Calculated properties

According to TASK, V_O defect in the interface region of a-Y2O3 on a-SiO2 (z = 5.6 Å into a-SiO2 (z = 0 at interface 1), bonding neighbors: 2 Si) (remark: one site in one model; one charge is only metastable; includes a wider rearrangement of the stack; the same calculation in HSE06 missed its lab check) has a transition level above valence band of amorphous Y2O3 (+1/0) of -0.02 eV.
At the HSE06-D3(BJ)//r²SCAN+rVV10 with a CCSD(T) cluster correction level, the etch step (*Si)3Si(OH) + HBr(g) → (*Si)3SiBr + H2O(g) (HBr replacing OH) on fully OH-capped Si(111) (1:1 ratio of OH to top-layer Si) (cell area 1.15 nm²) (remark: not checked against measurements; a proton is already shared or passed in the adsorbed state) shows an adsorption energy before reaction (negative if bound) of -0.46 eV.
At the DFT-r2SCAN level, interstitial C (C_i) diffusion in cubic yttrium oxide (path: the lowest for long-range travel along one line, charge -2) (remark: a rival form or path lies close; not checked against measurements) shows a migration barrier at a hydrostatic volume change of -1.5% of 1.483 eV, a migration barrier at a hydrostatic volume change of +1.5% of 1.539 eV, a migration barrier at -1% strain under uniaxial stress along [110] in the most favourable orientation of 1.468 eV and a migration barrier at +1% strain under uniaxial stress along [110] in the most favourable orientation of 1.518 eV.
According to LAK on r²SCAN geometries, an O atom (bonded to 1 In, 1 Ga and 1 Zn; 3.16 Å from the defect) at an O vacancy holding two H (charge 0; as two H on metals; the missing O was bonded to 2 In, 1 Ga and 1 Zn; nearest metals In at 2.0 Å, Ga at 2.3 Å, Zn at 2.6 Å, In at 2.6 Å and Zn at 3.5 Å) in low-density a-InGaZnO4 (ρ = 4.75 g/cm³) (remark: such values missed their lab check; a learned potential made the glass; includes a lasting rearrangement of the glass) has a quadrupole coupling C_Q of ¹⁷O of 5.83 MHz.
At the G0W0@ωB97X-D3(BJ)//ωB97X-D3(BJ) level, gaseous Fe(CO)4(N2) (name: tetracarbonyl(dinitrogen)iron) (remark: not checked against measurements) shows a binding energy of occupied level 7 (counted from the highest, with levels of like energy grouped) of 16.5 eV, a binding energy of occupied level 8 (counted from the highest, with levels of like energy grouped) of 17.0 eV, a binding energy of occupied level 9 (counted from the highest, with levels of like energy grouped) of 17.3 eV, a binding energy of occupied level 10 (counted from the highest, with levels of like energy grouped) of 18.9 eV, a binding energy of occupied level 11 (counted from the highest, with levels of like energy grouped) of 19.5 eV and a binding energy of occupied level 12 (counted from the highest, with levels of like energy grouped) of 20.8 eV.
According to DD-PBE0 on HSE06 geometries, the Ti–Hf complex (Ti_Al–Hf_Al) in wurtzite aluminum nitride (space group P63mc, #186) (charge 0, spin 1, about C1 symmetry, nucleus: N with 2 Al at 1.82 to 1.85 Å, 1 Hf at 2.02 Å and 1 Ti at 2.02 Å, 2.02 Å from the atom with the most spin) has an isotropic ¹⁴N hyperfine coupling a of -2.15 MHz, an axial ¹⁴N hyperfine coupling b (A∥ = a + 2b) of -0.95 MHz and a net spin on the atom (in its Voronoi cell) of 0.072 electrons.
According to r²SCAN molecular dynamics, one impact of a neutral 25 eV H atom on free monolayer of h-BN (incident along the surface normal, aim point 0.1 Å from the topmost B, trajectory 0.10 Å from a top B and 1.38 Å from a top N, T = 0 K, depth measured down from the topmost host atom (negative above)) (remark: one trajectory, not a mean) has a depth of the projectile (at 0.1 fs) of -2.81 Å, a depth of the projectile (at 1 fs) of -2.18 Å, a depth of the projectile (at 2 fs) of -1.55 Å, a depth of the projectile (at 2.9 fs) of -0.92 Å, a depth of the projectile (at 3.8 fs) of -0.51 Å and a depth of the projectile (at 4.6 fs) of -0.72 Å.
According to rev-vdW-DF2, Mo(C6H6)2(ads) on CO-precovered Mo(321) with a CO areal density of 6.6 × 10^14 cm⁻² (supercell area of 1.67 nm²) (remark: this method missed its lab check on clean surfaces; a bond is so stretched that an adsorbate may be little more than its pieces) has an adsorption energy (negative if bound) of -3.64 eV.
According to DD-RSH-CAM, Zr on Ga's site in GaAl3P4 (space group P-43m) (an ordered alloy) (remark: this method missed its lab check on levels) has an emission width at 300 K (hole capture at charge 0) of 0.22 eV.
According to PBEsol on rescaled r²SCAN geometries, a free-standing 1.24 nm thick (010) film of TiSi2 (space group Fddd) (with a the shortest axis and c the longest, 18 atomic layers, both faces Si-terminated and cut 0.72 Å above the next Ti layer, with 4.9 H atoms/nm² adsorbed in an ordered layer on the top face, 300 K, current along [10-1]) (remark: not checked against measurements) has a ballistic conductance per width (Fermi level shifted by -0.2 eV) of 6.74 G₀/nm, a ballistic conductance per width (Fermi level shifted by -0.1 eV) of 5.94 G₀/nm, a ballistic conductance per width (Fermi level shifted by +0.1 eV) of 6.06 G₀/nm and a ballistic conductance per width (Fermi level shifted by +0.2 eV) of 5.81 G₀/nm.
According to HSE06-D3(BJ) on r²SCAN+rVV10 geometries, one Se atom + pristine 1L-WSe2 (1H phase, no substrate) (remark: r2SCAN+rVV10 missed the one such barrier measured; bonds of the sheet break open; new bonds form within the sheet; the top is a crossing of two spin states, not a saddle; changing places with one of the sheet's atoms may be far easier; partly strain, at r2SCAN+rVV10's lattice constant) has an energy relative to the free atom (at the transition state for passing through) of 3.65 eV.
At the HSE06 on r²SCAN geometries level, a Ga atom (bonded to 5 O at 1.82 to 2.20 Å) in a-GaZnO (Ga:Zn = 5:1) (undefected host, quenched structure no. 4) (remark: such values missed their lab check; a learned potential made the glass) shows a quadrupole coupling C_Q of ⁷¹Ga of 24.7 MHz.
According to rev-vdW-DF2, CH3OH* dissociating to CH2OH* + H* on Ru(0001) at 3.1 Me-amd/nm² (1.59 nm² cell, Me-amd: N,N'-dimethylacetamidinate) (remark: this method missed its lab check on clean surfaces' barriers; it binds differently on the clean surface; the clean surface's cell may differ in width) has an energy of the transition state less that on the clean surface, both relative to the gas of 0.60 eV.
At the ωB97X-D3(BJ) level, the gas-phase silylation VOCl3 + Si2Cl6 → VO(SiCl3)Cl2 + SiCl4 (remark: a species has a lower, rearranged form) shows a reaction entropy at 298 K and 1 bar of 5.1 J/(mol K) and a zero-point contribution to the reaction enthalpy of -0.8 kJ/mol.
At the ωB97M-V/SMD//B3LYP-D4 level, the first intermediate in the aqueous cleavage of the Si-O bond of Si(OSiH3)2(OH)-OH (a cluster model of SiO2) by HO2⁻ (keeping its O-O bond) (3 further explicit waters, etchant at 1 mol/L, associative path; at this point: adduct) shows a Si-O Wiberg bond order (bond to the leaving group) of 0.64, an intrinsic atomic orbital charge on the central Si of 1.85 e and an intrinsic atomic orbital charge on the leaving O of -0.86 e.
At the HSE06 ΔSCF on r²SCAN+rVV10 geometries level, a C atom (bonded to H, 2 C and Ru; one of 10 alike) of intact adsorbed RuCp2 on HfO2 (amorphous, 6.7 surface F per nm²) (at a coverage of 0.84/nm²) (remark: its lab check passed, but had no case like this; one small patch, and a learned potential made the glass; the surface is metastable, as it has a lower form) shows a core-level C 1s binding energy (from the vacuum level of the adsorbate-free surface, calibrated to one measured line) of 290.61 eV.